Computed values

CaNiGe (P4/nmm), (101) surface, ending in Ge over Ni / DFT-r2SCAN / work function Φ: 4.09 eV
HfNiCuSi2 (I-4m2), (001) surface, ending in NiCu over Si / DFT-r2SCAN / work function Φ: 4.66 eV
PdVS2 (P-6m2), (0001) surface, ending in S over V / DFT-r2SCAN / work function Φ: 5.89 eV
Al4CoFe3 (P4/mmm), (100) slab, terminated by 4 Al, with Fe3Co beneath / DFT-r2SCAN / work function Φ: 3.39 eV
A15 Mo3Sn (Pm-3n), (111) surface, ending in 3 Mo over Sn / DFT-r2SCAN / work function Φ: 3.96 eV
HfTi5C5 (C2/m), (001) surface, ending in TiC over C / DFT-r2SCAN / work function Φ: 4.22 eV
La21Mn8C12Bi7 (Fm-3m), (100) slab, terminated by 2 C, with 4 La beneath / DFT-r2SCAN / work function Φ: 2.73 eV
Fe3Sc2Si (P63/mmc), (10-10) slab, Sc2Fe-terminated, with 2 Fe beneath / DFT-r2SCAN / work function Φ: 3.69 eV
TbTc2 (P63/mmc), (0001) surface, ending in Tc over Tb / DFT-r2SCAN / work function Φ: 3.16 eV
MgB (R-3m), (10-11) slab, terminated by half a layer of Mg, with B beneath / DFT-r2SCAN / work function Φ: 3.41 eV
InMg7 (I4/mmm), (101) slab, In-terminated, with Mg beneath / DFT-r2SCAN / work function Φ: 3.95 eV
NdB4 (neodymium tetraboride) (P4/mbm), (100) slab, NdB-terminated, with B beneath / DFT-r2SCAN / work function Φ: 3.23 eV
ZnRhRuTa (F-43m), (100) slab, RuRh-terminated, with TaZn beneath / DFT-r2SCAN / work function Φ: 4.03 eV
Zn6TiSc5 (Cmmm), (010) slab, Sc2Zn2-terminated, with ScTiZn2 beneath / DFT-r2SCAN / work function Φ: 3.77 eV
WTi (Pmmn), (011) slab, terminated by 2 Ti, with WTi beneath / DFT-r2SCAN / work function Φ: 3.43 eV
Ti2NiS4 (C2/m), (100) slab, Ni-terminated, with 2 S beneath / DFT-r2SCAN / work function Φ: 4.06 eV
Y5Si3 (P63/mcm), (10-10) slab, Y-terminated, with Y and Si beneath / DFT-r2SCAN / work function Φ: 2.90 eV [experiment: Y5Si3 (P63/mcm): work function = 3.5 eV]
B2 PdBe (Pm-3m), (111) surface, ending in Be over Pd / DFT-r2SCAN / work function Φ: 4.56 eV
Al3AgSc4 (Pmmm), (010) slab, Sc2Al2-terminated, with Sc2AgAl beneath / DFT-r2SCAN / work function Φ: 3.97 eV
InPd2La2 (P4/mbm), (110) slab, terminated by half a layer of Pd, with La beneath / DFT-r2SCAN / work function Φ: 3.22 eV
Pd5ScS (P4/mmm), (001) slab, terminated by half a layer of S, with 2 Pd beneath / DFT-r2SCAN / work function Φ: 5.34 eV
Al8Cr4Tb (I4/mmm), (100) slab, TbAl4-terminated, with Al beneath / DFT-r2SCAN / work function Φ: 4.27 eV
IrBa6O2 (C2/c), (110) slab, Ba-terminated, with Ba beneath / r2SCAN+rVV10 / work function Φ: 2.23 eV
TiZr2N (Immm), (011) slab, terminated by half a layer of Ti, with Zr beneath / DFT-r2SCAN / work function Φ: 3.62 eV